DFT results

| Compound | Space group | Case | Method | Remark | Result | expt. |
|---|---|---|---|---|---|---|
| Li3ClI2 | Imm2 | Te-for-I substitution, 1/10 substitution | HSE06 | - | unit-cell parameter a 4.204 Å; b-axis length 13.07 Å; length of lattice vector c 6.167 Å; doped-site bond distance d_avg, averaged over the 4 nearest neighbours 2.793 Å; relative change in volume per atom -0.212 % | - |
| Tb3Mn3Ga2Si | P31m | - | PBEsol | - | unit-cell parameter a 6.925 Å; length of lattice vector c 3.893 Å | - |
| YAgS2 | P2/m | Cu substituting for Ag, 1 in 8 | PBEsol | - | unit-cell parameter a 6.419 Å; b-axis length 3.985 Å; length of lattice vector c 6.866 Å; doped-site bond distance d_avg, averaged over the 5 nearest neighbours 2.490 Å; relative change in volume per atom -1.573 % | - |
| ZrPtSi2 | Cmcm | - | r²SCAN | - | unit-cell parameter a 3.768 Å; b-axis length 17.84 Å; length of lattice vector c 3.910 Å | - |
| Ca3ZrPd4 | P4/mmm | Nb-for-Zr substitution, 1/4 substitution | r²SCAN | - | unit-cell parameter a 3.425 Å; length of lattice vector c 14.26 Å; doped-site bond distance d_avg, averaged over the 8 nearest neighbours 2.750 Å; relative change in volume per atom -0.579 % | - |
| M-YTaO4 | C2/c | Ba substituting for Ta, 1 in 4 | r²SCAN | - | unit-cell parameter a 7.394 Å; b-axis length 11.30 Å; length of lattice vector c 5.307 Å; doped-site bond distance d_avg, averaged over the 4 nearest neighbours 2.547 Å; relative change in volume per atom 7.209 % | - |
| NaRhS2 | R-3m | - | r²SCAN | - | unit-cell parameter a 3.609 Å; length of lattice vector c 18.77 Å | - |
| Fe2Ga2S5 | P-3m1 | - | r2SCAN+rVV10 | not the ground state | unit-cell parameter a 3.611 Å; length of lattice vector c 15.04 Å; density 4.023 g cm⁻³; mean nearest-neighbour distance 2.317 Å; average interlayer distance d 15.04 Å | - |
| Hf3P | I-4 | Ti-for-Hf substitution (14-fold site), 8.33% Ti-doped | r²SCAN | - | unit-cell parameter a 10.67 Å; length of lattice vector c 5.256 Å; average distance from the dopant atom to the nearest neighboring atom 2.614 Å; relative change in volume per atom -1.334 % | - |
| MoIr3O8 | R-3 | F substituting for O (next to 3 Ir), 1 in 16 | r²SCAN | - | unit-cell parameter a 6.989 Å; length of lattice vector c 8.517 Å; doped-site bond distance d_avg, averaged over the 3 nearest neighbours 2.089 Å; relative change in volume per atom 0.996 % | - |
| YScSb2 | R-3m | Hf substituting for Y, 1 in 7 | r²SCAN | - | unit-cell parameter a 4.256 Å; length of lattice vector c 20.80 Å; doped-site bond distance d_avg, averaged over the 6 nearest neighbours 2.959 Å; relative change in volume per atom -1.643 % | - |
| WTe3 | P21/m | - | r2SCAN+rVV10 | - | unit-cell parameter a 3.562 Å; b-axis length 8.424 Å; length of lattice vector c 7.099 Å; density 9.125 g cm⁻³; mean nearest-neighbour distance 2.803 Å; average distance between Te and its 2 nearest neighbours 2.816 Å | - |
| PuRu2Si2 | I4/mmm | Ge-for-Si substitution, 1/10 substitution | PBEsol | - | unit-cell parameter a 4.104 Å; length of lattice vector c 9.725 Å; doped-site bond distance d_avg, averaged over the 5 nearest neighbours 2.448 Å; relative change in volume per atom 0.626 % | - |
| Zr3C2S | P6_3/mmc | - | r²SCAN | - | unit-cell parameter a 3.412 Å; length of lattice vector c 17.54 Å | - |
| Pd2TeSe6 | P-31m | Pb substituting for Pd, 1 in 6 | r²SCAN | - | unit-cell parameter a 6.997 Å; length of lattice vector c 5.114 Å; doped-site bond distance d_avg, averaged over the 6 nearest neighbours 3.134 Å; relative change in volume per atom 9.770 % | - |
| KGdS2 | R-3m | - | PBEsol | - | unit-cell parameter a 4.041 Å; length of lattice vector c 21.72 Å | a = 4.075, c = 21.89 Å (α-NaFeO2 type, X-ray diffraction) |